SnPdAg₂F₈ (space group P1̄) by r2SCAN => nearest-neighbour bond length d(Pd–F) 1.95 Å, nearest-neighbour bond length d(Sn–F) 1.95 Å, nearest-neighbour bond length d(Ag–F) 2.34 Å
Al₂Pd₅ScY₂ (space group P4/mbm) by r2SCAN => nearest-neighbour bond length d(Pd–Al) 2.50 Å, nearest-neighbour bond length d(Sc–Pd) 2.85 Å, nearest-neighbour bond length d(Y–Al) 2.87 Å